Compound	Space group	Case	expt.	Method	Remark	Result
Y$_2$Sc$_3$N$_5$	I4/mmm	(110)-oriented surface, t$_{film}$ = 9.3 Å	-	GGA-PBEsol	-	mean nearest-neighbour (NN) spacing 2.217 angstrom; height difference between the highest and lowest nuclei in the film 7.181 angstrom; minimum distance between any two atoms 2.141 angstrom
Zr$_3$S$_4$Se$_2$	C2/m	2D sheet, 1-layer-thick film	-	PBE0@PBE	-	E$_{vac}$ − E$_{CBM}$ 4.50 eV
LiTiO$_2$	I4$_1$/amd	(100)-oriented surface, t$_{film}$ = 8.1 Å	-	GGA-PBE	-	calculated bandgap 0.00 eV
NbMo$_3$S$_4$Se$_4$	Pm	-	-	r2SCAN+D3(BJ)	-	electronic DOS in a window of about ±0.4 eV centered on the Fermi energy 0.290 states/eV per atom
Cd$_3$ZnSSe$_3$	Cm	(010)-oriented surface, t$_{film}$ = 8.3 Å	-	WC	-	E$_{vac}$ − E$_{CBM}$ 4.05 eV
Ni	I4/mmm	with +1.5% equibiaxial strain applied parallel to (001)	unstrained Ni (fcc, Fm-3m): ordered moment 0.6 μB (for Ni, 0 K, neutron diffraction)	LDA (VWN)	-	electronic DOS in a window of about ±0.4 eV centered on the Fermi energy 1.657 states/eV per atom; spin polarisation in the vicinity of the Fermi level -63.03 %; maximum spin magnetic moment on a single atom 0.638 μ_B
FeTi$_2$S$_4$	C2/m	(001)-oriented surface, t$_{film}$ = 10.0 Å	-	GGA-PBE	doubtful	electronic DOS in a window of about ±0.2 eV centered on the Fermi energy 0.580 states/eV per atom
Sc$_6$GaTe$_2$	P$\bar{6}$2m	-	-	GGA-PBE	doubtful: it includes the strain energy of another functional's geometry	formation energy from the elements -0.72 eV/atom
PtAgCu$_2$	Pmm2	(110)-oriented surface, t$_{film}$ = 6.6 Å	-	WC	-	calculated bandgap 0.00 eV
ordered Si$_{0.5}$Ge$_{0.5}$	C2/c	(001)-oriented surface, d$_{slab}$ = 8.3 Å, hydrogen termination	-	LDA	doubtful: it includes the strain energy of another functional's geometry	E$_{surf}$ with the bulk solid and H$_2$ molecules as reference states 0.230 J m-2
Hf$_2$CoNi$_3$Si$_4$	Cm	(010)-oriented surface, t$_{film}$ = 5.6 Å	-	r²SCAN	doubtful: the cell's symmetry or starting geometry may have kept it from a lower structure	density of states at the Fermi energy 0.737 states/eV per atom
RuIrGaAl	P4mm	(110)-oriented surface, t$_{film}$ = 8.5 Å	-	GGA-PBEsol	-	calculated bandgap 0.00 eV
ordered W$_{0.875}$Mo$_{0.125}$	P$\bar{4}$m2	W$_{Mo}^{0}$ center, Mo-rich environment, 32 atoms per supercell	-	AM05	doubtful: it includes the strain energy of another functional's geometry	defect formation enthalpy ΔH$_f$ -0.10 eV
Hf$_2$GaSi	Pmn2$_1$	(100)-oriented surface, t$_{film}$ = 3.7 Å	-	GGA-PBEsol	doubtful	minimum distance between any two atoms 2.561 angstrom
Si$_2$GeN$_4$	Imma	-	-	MACE-MPA-0 (machine-learned potential)	-	formation energy from the elements -0.63 eV/atom
BC2P	Pmm2	-	-	GGA-PBEsol	-	largest normal-mode wavenumber at the simulation cell's Brillouin-zone center 1024 cm^-1
NbAsP	C2/m	-	-	PET-OMAD-S (machine-learned potential)	without LO-TO splitting	highest-frequency Γ mode without LO–TO splitting 382 cm^-1
MnP-type NiSi	Pnma	(100)-oriented surface, t$_{film}$ = 7.8 Å	-	revPBE	doubtful: it includes the strain energy of another functional's geometry	E$_{surf}$ 2.05 J m-2
GaSb	-	film, in (110) orientation,, ca. 11 Å thick	-	PBE0@PBE	-	calculated minimum direct band gap 1.809 eV
Si$_4$GeC$_3$	P$\bar{4}$3m	B$_{Ge}$ center, 1 in every 4 substituted	-	RPBE	-	electronic DOS in a window of about ±0.4 eV centered on the Fermi energy 0.178 states/eV per atom
VNbO4	Imm2	-	-	MACE-MPA-0 (machine-learned potential)	-	B$_0$ 117 GPa
Al$_4$AsPSb$_2$	Cm	-	-	revPBE+D3	-	effective mass of electrons 0.36 m_e
LaNi$_2$P$_2$	I4/mmm	-	-	LDA	-	formation energy from the elements -1.05 eV/atom
ordered MoSe$_{1.4}$Te$_{0.6}$	Cm	2D sheet, thickness of 2 layers	-	rev-vdW-DF2	doubtful	ionization potential (IP) 5.53 eV